First-principles data

SCAN+rVV10 gives Li3PSe4 [P-43m] a hole effective mass (harmonic mean over directions) of 1.674 m₀.
DD-PBE0 predicts that the lithium copper hafnium bromide LiCuHfBr6 [R3] (+2.25% shear strain between [1-100] and [0001]) has a calculated VBM–CBM gap of 4.02 eV.
RS-DDH+SOC gives the potassium calcium tin sulfide K2CaSn2S4 [C2/m] a calculated VBM–CBM gap of 1.93 eV.
HSE06 hybrid DFT gives ordered TaW0.5Mo0.5C2 [Pmm2] (on the lattice of Ta2WMoN4) a calculated VBM–CBM gap of 0.00 eV.
DFT (PBEsol) gives NiAg2Sn2 [P-6m2] (remark: without LO-TO splitting) a highest Γ-point phonon frequency of 205 cm^-1.
r2SCAN+rVV10 predicts that L21 Rh2CuSn has a near-Fermi-level density of states (DOS, window half-width ≈ 0.2 eV) of 0.379 states/eV per atom, an average Fermi velocity of 5.435 10⁵ m/s, an isotropically averaged Drude plasma energy of 5.133 eV and a direction-averaged ρλ of 13.32 10⁻¹⁶ Ω m².
DFT (PBEsol) predicts that BaAu2Ga intermetallic [R-3m] has a stiffness matrix element C13 of 37.98 GPa, a stiffness matrix element C33 of 79.75 GPa, a stiffness matrix element C44 of 14.66 GPa, an isotropically averaged Drude plasma energy of 5.531 eV, an unscreened plasma energy in the basal plane of 6.526 eV and a direction-averaged ρλ of 14.06 10⁻¹⁶ Ω m².
DFT (PBEsol) predicts that the rubidium cadmium phosphide Rb4CdP2 [R-3m] has a Debye temperature from elastic constants of 150.2 K.
r2SCAN meta-GGA predicts that the strontium thorium iodide SrThI6 [R-3] has a V/N of 47.7 Å³ per atom.
PET-OMat-S (machine-learned potential) predicts that LaScGa2 [P4/mmm] has a lowest Γ-point phonon frequency excluding acoustic modes (imaginary reported as negative) of 83.85 cm^-1.
DFT (PBEsol) gives ordered In0.8Al0.2As [I-4] an E_form of -0.24 eV atom⁻¹.
r2SCAN meta-GGA predicts that Ti4Ni3Cu intermetallic [Pmmm] has a near-Fermi-level density of states (DOS, window half-width ≈ 0.2 eV) of 1.261 states/eV per atom.